Calculated properties

- ScNbO4 (110) (P2/c)/GdGaO3 (100) (Pnma): r2SCAN+rVV10 with HSE06 band edges (remark: 4f levels left out) barrier height for holes going from ScNbO4 to GdGaO3 0.06 eV, barrier height for electrons going from GdGaO3 to ScNbO4 -0.63 eV
- I-42d AgGaTe2(103) on I-42d CuInTe2(103), fit 2: r2SCAN+rVV10 with dielectric-dependent hybrid r2SCAN band edges (remark: not checked against measurements) barrier height for holes going from AgGaTe2 to CuInTe2 -0.28 eV, barrier height for electrons going from CuInTe2 to AgGaTe2 0.09 eV
- LaCuOS (101) (P4/nmm)/CaGa2As2 (10-14) (R-3m): r2SCAN+rVV10 with HSE06 band edges barrier height for holes going from LaCuOS to CaGa2As2 -2.05 eV, barrier height for electrons going from CaGa2As2 to LaCuOS 0.40 eV
- Pca21 HfO2(110) on Ia-3 Sc2O3(110): r2SCAN+rVV10 with HSE06 band edges barrier height for holes going from HfO2 to Sc2O3 0.35 eV, barrier height for electrons going from Sc2O3 to HfO2 0.70 eV
- I-42d ZnSnAs2(100) on F-43m CuI(100), fit 2: r2SCAN+rVV10 (remark: not checked against measurements) barrier height for holes going from ZnSnAs2 to CuI -0.54 eV, barrier height for electrons going from CuI to ZnSnAs2 -1.80 eV
- F-43m BN(110) on I4/mmm La2O2Te(103): r2SCAN+rVV10 with HSE06 band edges barrier height for holes going from BN to La2O2Te -2.76 eV, barrier height for electrons going from La2O2Te to BN 0.41 eV
- Si (100) (Fd-3m)/RuAl2 (001) (Fddd): r2SCAN+rVV10 with HSE06 band edges barrier height for holes going from Si to RuAl2 -0.74 eV, barrier height for electrons going from RuAl2 to Si -0.21 eV
- AgAlSe2 (110) (I-42d)/MgGeP2 (110) (I-42d): HSE06 (remark: not checked against measurements) barrier height for holes going from AgAlSe2 to MgGeP2 -0.28 eV, barrier height for electrons going from MgGeP2 to AgAlSe2 -0.05 eV